Calculated properties

We ran OFR2 on strontium zinc antimonide (SrZnSb2) (P4/nmm) (remark: doubtful) and found that its density of states within about 0.4 eV of the Fermi energy is 0.162 states/eV per atom. We ran PET-OMat-S (machine-learned potential) on copper vanadium oxide (CuV2O6) (P-1) and found that its mean atomic volume is 13.7 Å^3/atom. We ran HSE06 on neutral Sc on the Al site (ScAl) in scandium gallium aluminum nitride (ScGa2AlN4) (P-4m2) (32-atom cell, from the pure elements) (remark: doubtful: it includes the strain energy of another functional's geometry) and found that its ΔEf is -0.04 eV. We ran r²SCAN on the (0001) surface of gold gallium antimonide (Au2Ga2Sb) (P63/mmc) (6.4 Å film) and found that its nearest-neighbor distance averaged over all atoms is 2.663 Å, its film thickness (nucleus to nucleus) is 4.567 Å and its min. internuclear distance is 2.589 Å. We ran PBEsol on a neutral Ni vacancy (VNi) (site 1 of 2) in Mn-Ni-Zn compound MnNi6Zn (P-6m2) (24-atom cell) and found that its density of states within about 0.4 eV of the Fermi energy is 1.184 states/eV per atom, its spin polarization ratio near the Fermi energy is -13.28 %, its net spin magnetic moment per cell is 16.35 μB and its largest local spin magnetic moment μ_spin is 3.116 μB. We ran HSE06 on a neutral Ru vacancy (VRu) in Ru-Ir-Co compound RuIr3Co3 (P63/m) (28-atom cell) and found that its density of states within about 0.4 eV of the Fermi energy is 0.430 states/eV per atom, its spin polarization ratio near the Fermi energy is 16.39 % and its largest local spin magnetic moment μ_spin is 2.319 μB. When the Rh-Pt-Ni-Al compound Rh2PtNiAl4 (R-3m) is calculated with r²SCAN, the density of states within about 0.4 eV of the Fermi energy is 0.485 states/eV per atom. When the (100) surface of Ag-Cu compound AgCu5 (Cmmm) (10.9 Å film) is calculated with HSE06 (remark: doubtful: it includes the strain energy of another functional's geometry), the surface energy σ is 1.19 J m⁻². When the (100) surface of NdNi2P2 (I4/mmm) (3.9 Å film) is calculated with SevenNet-0 (machine-learned potential), the surface energy σ is 1.23 J m⁻². When the (11-20) surface of Rb2K2BeAs2 (R-3m) (5.7 Å film) is calculated with r²SCAN, the surface energy σ is 0.25 J m⁻². We ran PBEsol on Ir substituting for Co in Ti4Co (I4/m) (1 in 5) and found that its substitution energy is -1.33 eV. We ran r2SCAN+D3(BJ)-ATM on neutral N on the C site (NC) (site 2 of 2) in Ta4WC2N3 (Cm) (30-atom cell) and found that its density of states within about 0.4 eV of the Fermi energy is 0.273 states/eV per atom.